DFT results

Compound & Symmetry & System & Functional & Remark & Result \\
\hline
NbVO₅ & Cm, No. 8 & - & r2SCAN & - & calculated band-gap energy 2.0 eV \\
Cd2InGa3O8 & R-3m & +2.4% biaxial strain in the (0001) plane & MACE-MPA-0 (machine-learned potential) & - & average volume per atom 13 A^3/atom \\
HfSi₃O₈ & P-4m2, No. 115 & pressure: 12 GPa & PBE & - & average volume per atom 10 A^3/atom \\
sodium metaantimonite (NaSbO₂) & P4mm, No. 99 & under biaxial strain of -1% in the (110) plane & PBEsol & doubtful & average electronic part of the relative permittivity 6.803; zero-frequency electronic refractive index (directional average) 2.608 \\